CuPt [C2/m, #12]
functional: DFT-PBEsol
density of states N(E) averaged over approximately EF ± 0.2 eV: 0.617 states/eV per atom
mean Fermi velocity ⟨vF⟩: 4.120 10⁵ m/s
relative total energy (Pmmn phase taken as zero): -26.92 meV per atom

ordered GeSSe0.5Te0.5 [Pm, #6]
functional: rev-vdW-DF2
density of states N(E) averaged over approximately EF ± 0.2 eV: 0.330 states/eV per atom

Al2CIn [P63/mmc, #194]
functional: DFT-r2SCAN
density of states N(E) averaged over approximately EF ± 0.2 eV: 0.117 states/eV per atom

CoNi3SiGe [P3m1], at 9 GPa
functional: DFT (LDA)
density of states N(E) averaged over approximately EF ± 0.2 eV: 0.526 states/eV per atom

Ag7In [Fm-3m, #225]
functional: r2SCAN+rVV10
remark: doubtful: the k-mesh, or the interpolation on it, may be too coarse
density of states N(E) averaged over approximately EF ± 0.2 eV: 0.189 states/eV per atom

MoPt3 [Pm-3m, #221], -0.75% isotropic strain within the (001) plane
functional: PBEsol+SOC
density of states N(E) averaged over approximately EF ± 0.2 eV: 1.215 states/eV per atom
max. atomic spin moment ms: 1.045 μ_B
highest atom-resolved orbital moment mL in absolute value: 0.031 μ_B

CsCl-type scandium phosphide
functional: rSCAN
density of states N(E) averaged over approximately EF ± 0.2 eV: 0.486 states/eV per atom

InLa2MgNi [P4/mmm, #123], +4.5% shear deformation between [110] and [001]
functional: PBEsol+SOC
density of states N(E) averaged over approximately EF ± 0.2 eV: 0.832 states/eV per atom
energy difference ΔE with respect to the unstrained lattice: 3.778 meV per atom
shear stress: 0.988 GPa

BCaGe2Ru2 [P4/mmm, #123]
functional: MVS
density of states N(E) averaged over approximately EF ± 0.2 eV: 0.318 states/eV per atom

AgAlCuPt [F-43m, #216]
functional: LAK
density of states N(E) averaged over approximately EF ± 0.2 eV: 0.317 states/eV per atom
mean Fermi velocity ⟨vF⟩: 10.99 10⁵ m/s

Bi2Sc2O [P4/mmm], at 8 GPa
functional: DFT-PBEsol
density of states N(E) averaged over approximately EF ± 0.2 eV: 0.784 states/eV per atom

CoPdTi6 [Pm-3, #200]
functional: DFT-HSE06
density of states N(E) averaged over approximately EF ± 0.2 eV: 0.929 states/eV per atom

MoPt2-type Ni2V
functional: optB86b-vdW
density of states N(E) averaged over approximately EF ± 0.2 eV: 0.869 states/eV per atom
mean Fermi velocity ⟨vF⟩: 3.483 10⁵ m/s

PtPd3Ni2Si3 [Amm2], +1.5% biaxial strain in the (001) plane, other dimensions held
functional: revTPSS
density of states N(E) averaged over approximately EF ± 0.2 eV: 0.251 states/eV per atom

CaLaZn [I4mm, #107], [100] axis strained uniaxially by -1.6%
functional: DFT-r2SCAN
density of states N(E) averaged over approximately EF ± 0.2 eV: 0.831 states/eV per atom
mean Fermi velocity ⟨vF⟩: 2.923 10⁵ m/s
energy difference ΔE with respect to the unstrained lattice: 1.231 meV per atom
σ_uniaxial (tensile > 0): -0.782 GPa

PdRh [I41/amd, #141]
functional: DFT-PBEsol
density of states N(E) averaged over approximately EF ± 0.2 eV: 1.731 states/eV per atom
mean Fermi velocity ⟨vF⟩: 3.043 10⁵ m/s

Ca2O6TiW [C2/m, #12]
functional: DFT (LDA)
density of states N(E) averaged over approximately EF ± 0.2 eV: 0.339 states/eV per atom

nickel disulfide [P63mc, #186], [11-20] axis strained uniaxially by -2.4%
functional: optB86b-vdW
density of states N(E) averaged over approximately EF ± 0.2 eV: 0.364 states/eV per atom

MoCu5 [P-62m], on the lattice of MoNi5
functional: optB88-vdW
density of states N(E) averaged over approximately EF ± 0.2 eV: 0.432 states/eV per atom

AlCu2Sc2 [P4/mbm, #127], constrained to the Sc2Cu2In lattice
functional: DFT-r2SCAN
remark: doubtful
density of states N(E) averaged over approximately EF ± 0.2 eV: 0.716 states/eV per atom

Ca2PtRh3 [R-3m, #166], at p = 2.5 GPa
functional: MS2
density of states N(E) averaged over approximately EF ± 0.2 eV: 0.702 states/eV per atom

WC-type molybdenum phosphide, (11-20) biaxial strain, ε∥ = +2%, ε⊥ = 0
functional: DFT (LDA)
density of states N(E) averaged over approximately EF ± 0.2 eV: 0.431 states/eV per atom
mean Fermi velocity ⟨vF⟩: 5.758 10⁵ m/s

Fe2S4Ta [Cm, #8], constrained to the VFe2S4 lattice
functional: DFT-r2SCAN
remark: doubtful: the cells may be in different spin or electronic states, so their differences needn't come from the stated change
density of states N(E) averaged over approximately EF ± 0.2 eV: 0.479 states/eV per atom

BaIn3Mg [I-4m2, #119], uniaxial [100] strain of +1.5%, laterally clamped
functional: DFT-HSE06
density of states N(E) averaged over approximately EF ± 0.2 eV: 0.272 states/eV per atom